formula	symmetry	system	theory	remark	electron affinity [eV]
monoclinic Pt$_{4}$S$_{3}$Se$_{5}$	Pm, no. 6	2D slab, 2-layer-thick film	DFT-LDA	doubtful	4.80
PbAt2	R-3m	sheet, 1 layer	rVV10	-	4.06
AsSe$_{2}$	-	neutral Se vacancy defect (next to 1 As) in a sheet, 30-atom host supercell	DFT (PBEsol)	-	4.09
monoclinic KMnF$_{3}$(100) surface	P2$_{1}$/m, no. 11	film thickness 8.8 Å	DFT (PBEsol)	not the ground state	2.44
cubic Rb$_{2}$AgRhCl$_{6}$(110) surface	Fm$\bar{3}$m, no. 225	film thickness 7.0 Å	r2SCAN meta-GGA	-	5.20
In2Ga3AsSb4	Imm2	(100) surface, 4.4 Å film	WC	-	3.79
monoclinic CuZnGaSe$_{3}$(010) surface	Cm, no. 8	film thickness 7.9 Å	DFT-LDA	-	4.10
InGeI3	Cmcm	(110) surface, 4.1 Å film	r2SCAN meta-GGA	doubtful: the cell's symmetry or starting geometry may have kept it from a lower structure	4.78